Computed values

We ran WC on LuGa2AlO6 (space group R3) and found that its CBM effective mass is 0.32 m0.
When SrSe (strontium selenide) (space group Fm-3m) (+3.6% [001]/[110] shear strain) is calculated with PBE+D3(BJ) (remark: doubtful), the CBM effective mass is 0.37 m0.
When InAl3P4 (space group P3m1) is calculated with PBEsol, the CBM effective mass is 0.38 m0.
We ran LDA on demicheleite-(Br) (BiSBr) (space group Pnma) (+3.6% uniaxial strain along [010]) and found that its CBM effective mass is 0.41 m0.
We ran PBE on Ga2Al5As7 (space group C2) (+3% biaxial strain in the (100) plane) and found that its CBM effective mass is 0.08 m0.
We ran r²SCAN on the tin silicide SnSi2 (space group Imm2) (+2.25% [010]/[001] shear strain) (remark: doubtful: the k-points may have missed a band edge, or a crossing of bands) and found that its CBM effective mass is 0.23 m0.
We ran PBE on the potassium lanthanum hafnium oxide K2La2Hf3O10 (space group I4/mmm) (at the lattice parameters of K2La2Ti3O10) and found that its CBM effective mass is 0.81 m0.
We ran PW91 on the sodium potassium sulfide NaK3S2 (space group Fd-3m) and found that its CBM effective mass is 0.33 m0.
When the indium scandium oxide InScO3 (space group R32) is calculated with TPSS, the CBM effective mass is 0.34 m0.
When the scandium gallium aluminum oxide ScGaAl2O6 (space group R3) is calculated with PBE, the CBM effective mass is 0.43 m0.
When NaBiS2 (sodium bismuth sulfide) (space group R-3m) (-0.8% isotropic strain within the (0001) plane) is calculated with LDA, the CBM effective mass is 0.22 m0.
We ran PBE+D3(BJ) on the lithium aluminum tin phosphide LiAlSn2P4 (space group I-4) and found that its CBM effective mass is 0.24 m0.
We ran PBEsol on GaAlInB5N8 (space group Pm) (-0.75% isotropic strain within the (001) plane) and found that its CBM effective mass is 0.82 m0.
When the aluminum indium gallium arsenide Al2InGa3As6 (space group P31m) ((0001) biaxial strain, ε∥ = +1.6%, ε⊥ = 0) is calculated with PBEsol (remark: doubtful: the gap is so narrow that the bands may be inverted), the CBM effective mass is 0.03 m0.
We ran GLLB-SC on MgGeAs2 (space group Pna21) (remark: doubtful) and found that its CBM effective mass is 0.12 m0.
We ran PBE+D3(BJ) on the indium aluminum nitride InAlN2 (space group P3m1) (+1% isotropic strain within the (0001) plane) and found that its CBM effective mass is 0.15 m0.
We ran revPBE on the potassium thallium aluminum fluoride KTlAl2F8 (space group Cmmm) (+2% isotropic strain within the (001) plane) and found that its CBM effective mass is 0.80 m0.
When moissanite-6H (silicon carbide) (-1% isotropic strain within the (10-10) plane) is calculated with GFN1-xTB (tight binding), the CBM effective mass is 0.59 m0. In the lab, unstrained SiC (6H, P63mc) shows an electron mass of 0.61 m_e.
We ran PBE+D3(BJ) on W3MoS6Te2 (space group Pm) (+1.5% isotropic strain within the (001) plane) and found that its CBM effective mass is 0.65 m0.
When open-framework silicon (Si24) (space group Cmcm) (under uniaxial strain of -1.2% in the [010] direction) is calculated with vdW-DF-C09 (remark: doubtful: the result may have an error that comes from the set-up or the analysis), the CBM effective mass is 0.29 m0. Experiment gives unstrained Si (phase not stated) an electron mass of 0.19 m_e (smallest effective mass).
We ran PBE+D3(BJ) on 3R-MoSSe (space group R3m) (+2% uniaxial strain along [11-20], other dimensions held) (remark: doubtful) and found that its CBM effective mass is 0.65 m0.
We ran PBE on the lithium hafnium tungsten oxide Li2HfWO6 (space group C2) (remark: doubtful) and found that its CBM effective mass is 3.04 m0.
When AsAl2BN4 (space group Cm) (at 6 GPa) is calculated with PBEsol, the CBM effective mass is 1.03 m0.
We ran PBEsol on MgCdSn2O6 (space group R3) (+1% biaxial strain in the (0001) plane) and found that its CBM effective mass is 0.22 m0.
When the scandium calcium tin oxide Sc2CaSnO6 (space group R3) is calculated with PBE, the CBM effective mass is 0.58 m0.
We ran PBEsol on Mg2CrSeO8 (space group Amm2) (remark: doubtful) and found that its CBM effective mass is 2.77 m0.
We ran PBE on ScYSi2O7 (space group C2) and found that its CBM effective mass is 2.06 m0.
When the tungsten molybdenum sulfide WMoS4 (space group P-6m2) (+3% isotropic strain within the (0001) plane) is calculated with PBE+D3(BJ), the CBM effective mass is 0.60 m0.
When half-Heusler TiNiGe is calculated with PBE, the CBM effective mass is 0.94 m0.
We ran LDA on BiSeI (bismuth selenoiodide) (space group Pnma) (under uniaxial strain of +0.8% in the [010] direction) and found that its CBM effective mass is 0.25 m0.
When Li2Sr6SbAsO12 (space group R-3) is calculated with PBEsol, the CBM effective mass is 0.43 m0.
We ran PBE on the hafnium zirconium oxide Hf3ZrO8 (space group Pmm2) and found that its CBM effective mass is 0.91 m0.